{"formula": "amorphous SiO2 with 4.1 OH/nm²", "case": "HfCl4 adsorbed on a full inhibitor layer of methanesulfonic acid (bound by MeSO3H + OH* → CH3SO3* + H2O; 3.4 per nm²), less one molecule per cell,, A = 1.45 nm² per cell", "xc": "HSE06-D3(BJ)//r2SCAN+rVV10", "remark": "not checked against measurements; one patch of a glass that a learned potential made; the slab has a lower form", "molecular adsorption energy (negative if bound) [eV]": -1.26}
{"formula": "amorphous 5:1:6 indium-gallium-zinc oxide", "case": "O atom (bonded to 1 In, 1 Ga and 2 Zn; 3.08 Å from the defect) at interstitial H (charge +1; as a hydroxyl; nearest metals Zn at 2.6 Å, Zn at 2.6 Å, In at 2.6 Å, Zn at 2.8 Å and Zn at 2.8 Å)", "xc": "r2SCAN meta-GGA", "remark": "not checked against measurements; a learned potential made the glass; includes a lasting rearrangement of the glass; without the cell's charged background, about 0.2 eV higher per unit of positive charge; with the core hole its sign may differ", "initial-state O 1s binding-energy shift (relative to its element's mean in the defect-free film) [eV]": 0.40, "initial-state O 1s binding-energy shift (relative to the same atom without the defect) [eV]": 0.04}
{"formula": "amorphous HfO2 with 6.7 OH per nm²", "case": "reaction OH* + MeSH → SMe* + H2O (MeSH = methanethiol), 1.19 nm² cell, gas at 10 Pa", "xc": "transition-state theory on r2SCAN+rVV10", "remark": "not checked against measurements; one patch of a glass that a learned potential made; the product isn't quite the equation's; with estimated vibrations", "Arrhenius activation energy of desorption of the gaseous product (250 °C) [eV]": 0.54, "log10 of the prefactor of desorption of the gaseous product in s⁻¹ (250 °C)": 17.0, "log10 of the rate constant of desorption of the gaseous product in s⁻¹ (250 °C)": 11.8}
{"formula": "3-atom Rh cluster on bare CoSi2(111), ending in a Si-Co-Si trilayer", "case": "lowest-energy structure found, surface reactions included", "xc": "RPBE", "remark": "the same calculation in r2SCAN+rVV10 missed its lab check; it reacts with the surface, and a lower structure may well be missing", "binding energy per atom against isolated adatoms (positive if bound) [eV]": -0.61, "energy per atom relative to the bulk metal [eV]": -0.25, "binding energy per atom against free atoms (positive if bound) [eV]": 5.23}
{"formula": "antipolar orthorhombic Pbca HfO2 with an uncompensated oxygen-vacancy concentration of 3.12% of O sites", "case": "Hf32O62 periodic cell, no epitaxial constraint, relaxed lattice", "xc": "DFT (PBEsol)", "remark": "not checked against measurements", "shortest edge of the pseudocubic cell [Å]": 4.988, "middle edge of the pseudocubic cell [Å]": 5.026, "longest edge of the pseudocubic cell [Å]": 5.219}
{"formula": "the Σ51 (117)[1-10] symmetric tilt grain boundary in rock-salt HfN", "xc": "DFT (PBEsol)", "remark": "not checked against measurements; may depend on the cell's size", "grain boundary energy [J/m²]": 2.342}
{"formula": "amorphous 1:1:4 indium-gallium-zinc oxide", "case": "O atom (bonded to 3 In and 1 Zn; 2.88 Å from the defect) at interstitial H (charge -1; as H on metal; nearest metals In at 1.8 Å, In at 2.0 Å, Zn at 3.0 Å, Zn at 3.0 Å and Zn at 3.2 Å)", "xc": "r2SCAN meta-GGA", "remark": "not checked against measurements; a learned potential made the glass; usually not the lowest form at this charge; includes a lasting rearrangement of the glass; without the cell's charged background, about 0.2 eV higher per unit of positive charge; with the core hole its sign may differ", "initial-state O 1s binding-energy shift (relative to its element's mean in the defect-free film) [eV]": -0.56, "initial-state O 1s binding-energy shift (relative to the same atom without the defect) [eV]": -0.28}
{"formula": "zinc-blende aluminium arsenide", "case": "interstitial Cu (Cu_i), charge +1, defect conc. 1E20 cm-3, w/o free-carrier scattering", "xc": "HSE06 (partly with r2SCAN force constants) + T-matrix and Boltzmann transport", "remark": "the same calculation in r2SCAN missed its lab check on dopants that give free carriers; the defect's scattering is probably a little low", "lattice thermal conductivity at 200 K [W/(m K)]": 46.7, "lattice thermal conductivity at 400 K [W/(m K)]": 27.7, "lattice thermal conductivity at 600 K [W/(m K)]": 20.4}